{"compound": "trigonal Nb9C8S2", "space_group": "No. 164", "method": "GGA-PBE", "enthalpy of formation [eV/atom]": -0.6}
{"compound": "cubic double perovskite OsCaBa2O6", "method": "r²SCAN", "enthalpy of formation [eV/atom]": -2.5}
{"compound": "hexagonal Tc2W2NaK3O12", "space_group": "No. 194", "method": "r²SCAN+rVV10", "enthalpy of formation [eV/atom]": -2.2}
{"compound": "tetragonal calcium yttrium aluminate", "space_group": "No. 107", "method": "r²SCAN", "enthalpy of formation [eV/atom]": -3.5}
{"compound": "monoclinic PtLi2S2", "space_group": "No. 12", "method": "r²SCAN+D4", "enthalpy of formation [eV/atom]": -1.1}
{"compound": "tetragonal palladium dibromide", "space_group": "No. 88", "system": "without spin polarization", "experiment": "PdBr2 (P21/c): formation enthalpy = -25 kcal/mol, or -0.361 eV/atom", "method": "r²SCAN+rVV10", "enthalpy of formation [eV/atom]": -0.4}
{"compound": "hexagonal Zn3IrNb2", "space_group": "No. 194", "method": "r²SCAN", "enthalpy of formation [eV/atom]": -0.3}
{"compound": "trigonal Zr2CI2", "space_group": "No. 164", "method": "r²SCAN+rVV10", "enthalpy of formation [eV/atom]": -1.1}